With PBEsol on r²SCAN+rVV10 geometries, we obtain for a free-standing (010) film of 2 cation layers cut from polar orthorhombic (Pca21) Hf0.5Zr0.5O2 (polar axis c, Hf and Zr in alternate planes, with 2 H2O taken up on each face per 27 Å² cell) (remark: not checked against measurements) an energy with respect to the bulk monoclinic (P21/c) phase and isolated H$_{2}$O at 0 K of -88.2 meV per cation.